{"formula": "AgCu2Al", "sg": "Pmm2", "xc": "HSE06 hybrid DFT", "remark": "doubtful: it includes the strain energy of another functional's geometry", "ΔH_f [eV atom⁻¹]": -0.07}
{"formula": "Pt3Mg2Cu", "sg": "P-3m1", "xc": "r2SCAN meta-GGA", "calculated band-gap energy [eV]": 0.00}
{"formula": "LiTl2AlCl6", "sg": "Fm-3m", "xc": "DFT (PBEsol)", "ΔH_f [eV atom⁻¹]": -1.41}
{"formula": "HfNiCuSi2", "sg": "I-4m2", "xc": "r2SCAN meta-GGA", "lowest optical phonon frequency at Γ (imaginary shown as negative) [cm-1]": 133.5}
{"formula": "Cu2ZnGeTe3S", "sg": "Cm", "case": "+1.2% uniaxial strain along [010]", "xc": "sX-LDA", "calculated band-gap energy [eV]": 0.34}
{"formula": "BiNO2F6", "sg": "Cmmm", "xc": "r2SCAN-L", "calculated smallest valence-to-conduction band gap at the same k-point [eV]": 3.399}
{"formula": "LiNbS3", "sg": "R3c", "xc": "BLYP", "calculated band-gap energy [eV]": 0.89}
{"formula": "Mg4SSe3", "sg": "Pm-3m", "case": "-1.5% uniaxial strain along [001]", "xc": "r2SCAN meta-GGA", "crystallographic density D_x [g/cm3]": 3.892, "mean distance to the closest neighbouring atom [Å]": 2.660, "shortest Mg–X distance (X in the first shell) [Å]": 2.660, "first-shell Mg bond distance (max.) [Å]": 2.710, "mean ε_trans [%]": 0.358}
{"formula": "PdSb2", "sg": "Pnnm", "xc": "SCAN+rVV10", "calculated band-gap energy [eV]": 0.00, "expt.": "PdSb2 (Pa-3): band gap = 0 eV (a metal, no gap)"}
{"formula": "Mg5Li", "sg": "P-62m", "case": "on the lattice of Mg5Zn", "xc": "r2SCAN meta-GGA", "D(E) averaged from about 0.2 eV below to about 0.2 eV above E_F [states/eV per atom]": 0.294, "unscreened plasma energy averaged over polarisation directions [eV]": 6.080, "ħω_p,ab [eV]": 5.936, "ħω_p,c [eV]": 6.356, "direction-averaged ρλ [10⁻¹⁶ Ω m²]": 13.66, "ρλ figure of merit for basal-plane transport [10⁻¹⁶ Ω m²]": 14.31}
{"formula": "La2RuSe", "sg": "P4/mmm", "xc": "mBEEF", "calculated band-gap energy [eV]": 0.00}
{"formula": "SrCaAsI", "sg": "R3m", "xc": "PET-OMAD-S (machine-learned potential)", "bulk modulus [GPa]": 29}
{"formula": "BaHBrCl", "sg": "Pm", "xc": "r2SCAN+D4", "mean clamped-ion dielectric constant": 3.011, "mean long-wavelength refractive index": 1.735}
{"formula": "CrCo2Al", "sg": "Fm-3m", "case": "+1% biaxial strain in the (001) plane", "xc": "optB88-vdW", "D(E) averaged from about 0.2 eV below to about 0.2 eV above E_F [states/eV per atom]": 1.034, "avg. Fermi velocity v_F [10⁵ m/s]": 1.187, "electron spin polarization in an energy window around E_F [%]": 99.13, "highest spin moment of any atom [μB]": 1.542, "strain energy E_s [meV atom⁻¹]": 1.496, "average in-plane stress (tensile positive) [GPa]": 2.004}
{"formula": "Y6BiO12", "sg": "R-3", "case": "-2.4% uniaxial strain along [0001], other dimensions held", "xc": "DFT (PBEsol)", "remark": "without LO-TO splitting", "ω_max(Γ) [cm-1]": 642}
{"formula": "Mg4Cd2TeSe5", "sg": "P1", "xc": "PET-OMAD-S (machine-learned potential)", "v_t (polycrystal) [km/s]": 1.744, "θ_D from the mean sound velocity [K]": 193.2}